Simulation summary

the gas-phase dissociation BeBr → Be + Br / ωB97M-V//ωB97X-D3(BJ) (remark: not checked against measurements) / bond strength (BDE, 0 K) 3.02 eV
the Σ83 (119)[1-10] symmetric tilt grain boundary in rock-salt HfN / GGA-PBEsol (remark: not checked against measurements; the cut leaves faces that lie above the crystal's plain ones; may depend on the cell's size) / separation work 2.38 J m-2
pristine p(2×2)-reconstructed Ge(100) with buckled dimers, reacted SiHCl3 (split into Cl2HSi (on Ge) and Cl (on Ge)), adsorption density 0.78 nm⁻² / r²SCAN on r²SCAN+rVV10 geometries (remark: other products may be lower) / change in vacuum level on adsorption (after minus before) 0.29 eV
polar orthorhombic (Pca21) ZrO2 with Ba on 3.12% of the cation sites and compensating vacancies on 1.56% of the O sites, (111) film at 0% biaxial strain, one quasi-random Zr31BaO63 cell / GGA-PBEsol (remark: not checked against measurements) / lattice constant a 5.276 Å / lattice constant b 5.053 Å / lattice parameter c 5.094 Å
Pd(111)/w-ZnO(0001)/Pd(111) capacitor in short circuit, single-domain film of 8 cation layers, abrupt interfaces, fcc-Pd coherently strained to the film / RPBE on r²SCAN+rVV10 geometries (remark: the same calculation in HSE06 missed its lab check; sensitive to spin; a band edge is near the Fermi level in r2SCAN+rVV10, so carriers may spill into the film) / φBn at the interface where P points from the electrode into the film 0.00 eV / Φn (P pointing toward the interface) 0.13 eV / p-type Schottky barrier with polarisation pointing away from the interface 0.92 eV / hole barrier Φh at the interface with positive bound polarization charge 0.78 eV
gaseous RuF5, name: ruthenium pentafluoride / binary-encounter-Bethe (BEB) theory on Hartree-Fock orbitals with an ωB97M-V threshold (remark: not checked against measurements; its ionization threshold is unsure; Hartree-Fock's electronic state may differ from DFT's) / Maxwellian-averaged ionization rate coefficient at an electron temperature of 2 eV 1.5e-17 m³/s / Maxwellian-averaged ionization rate coefficient at an electron temperature of 3 eV 2.4e-16 m³/s / Maxwellian-averaged ionization rate coefficient at an electron temperature of 5 eV 3e-15 m³/s / Maxwellian-averaged ionization rate coefficient at an electron temperature of 10 eV 2.8e-14 m³/s
Pd–Cs pair (neutral atoms, isolated), collision: head-on, energy: CM frame, electronic state: lowest found / scalar-relativistic CCSD(T) (remark: not checked against measurements) / classical turning point at 1 eV 2.003 Å / classical turning point at 3 eV 1.893 Å / classical turning point at 10 eV 1.705 Å / classical turning point at 30 eV 1.487 Å / classical turning point at 100 eV 1.225 Å / classical turning point at 300 eV 0.988 Å
(401) boundary between rutile TiO2 grains tilted symmetrically about [010] / r²SCAN (remark: not checked against measurements) / Griffith work of fracture of the perfect crystal on the boundary planes 2.17 J m-2
hexagonal lanthanum oxide, O vacancy defect (VO), charge -1, spin 1/2, on the O site with 6 La at a mean 2.73 Å, about C3v symmetry, nucleus: La with 7 O at 2.37 to 2.82 Å, with the most spin, mean of 3 alike / DD-PBE0 on HSE06 geometries (remark: this charge is never the stable one; the defect's images may have set the spin's place) / integrated spin magnetization in the atom's Voronoi volume 0.079 electrons
perovskite cell of 4 SrTiO3 units with 3 of its strontium atoms replaced by barium, lowest arrangement found, (001) film at 0% biaxial strain, space group Pm, pseudocubic axes a ≤ b / r²SCAN+rVV10 (remark: not checked against measurements; for one orientation of the dopants; the cell is polar, so this may be a frozen ferroelectric's response; omits the quantum motion that keeps real SrTiO3 non-polar; includes local shifts around the defects) / ionic polarization P_ion (nominal charges) 21.0 μC cm⁻²
SiF2CH3(ads) → SiFCH3(ads) + F(ads) on Ni-terminated δ-Ni2Si(100) (axes b < a < c) / rev-vdW-DF2 (remark: this method missed its lab check) / intrinsic activation energy of the surface step, from the adsorbed reactant 0.86 eV
Si0.5Ge0.5(100)-(2×1) slab with one H adsorbed on each atom of the surface dimers, reaction Ge-H* + Ru(tmm)(CO)3 → Ge-Ru(CO)3(tmm·H)* (Ru(tmm)(CO)3 = tricarbonyl(trimethylenemethane)ruthenium), lateral cell area: 1.22 nm² / optB88-vdW//r²SCAN+rVV10 (remark: not checked against measurements; one random arrangement of the alloy) / ΔE, separated reactants → adsorbed products -1.21 eV
clean Mo(110), reaction Ru(tmm)(CO)3 → Ru(tmm)(CO)2* + CO* (Ru(tmm)(CO)3 = tricarbonyl(trimethylenemethane)ruthenium) at a full inhibitor layer of trimethoxy(propyl)silane (bound by Si(nPr)(OMe)3 → SiC5H13O2* + CH2O* + ½ H2; 2.0 per nm²), less one molecule per cell,, lateral cell area: 1.54 nm² / r²SCAN+rVV10 (remark: the inhibitors move aside, over an unknown barrier) / reacting Ru-C distance at the transition state 2.67 Å / reacting Ru-Mo distance at the transition state 2.72 Å / reacting C-Mo distance at the transition state 2.56 Å
amorphous In-Ga-Zn oxide (In:Ga:Zn = 10:1:1), O atom (neighbours In at 2.03 Å (which has 4 O), In at 2.15 Å (5 O), In at 2.36 Å (6 O); 1.37 Å from the defect) at an O vacancy (charge +2; the missing O was bonded to 3 In; nearest metals In at 2.1 Å, In at 2.3 Å, In at 2.5 Å, In at 2.9 Å and In at 3.4 Å) / HSE06 on r²SCAN geometries (remark: such values missed their lab check; a learned potential made the glass) / ¹⁷O quadrupolar coupling constant C_Q -3.19 MHz / η (EFG) 0.70
second transition state in the aqueous cleavage of the Si-O bond of Si(CH3)2(OH)-OSiH3 (a cluster model of a low-k organosilicate) by F⁻, 3 further explicit waters, etchant at 1 mol/L, associative path; at this point: Si-O breaks / B3LYP-D4/C-PCM / Si–O distance to the leaving group 2.291 Å / magnitude of the imaginary wavenumber 129 cm⁻¹
Se–Cd pair (neutral atoms, isolated), pair energy minus the sum of the isolated-atom energies, lowest state found / scalar-relativistic r²SCAN (remark: not checked against measurements) / interatomic potential energy U(r) at r = 0.7 Å 790.1 eV / interatomic potential energy U(r) at r = 0.8 Å 486.5 eV / interatomic potential energy U(r) at r = 0.9 Å 297.4 eV / interatomic potential energy U(r) at r = 1 Å 181.8 eV / interatomic potential energy U(r) at r = 1.1 Å 112.8 eV / interatomic potential energy U(r) at r = 1.2 Å 71.11 eV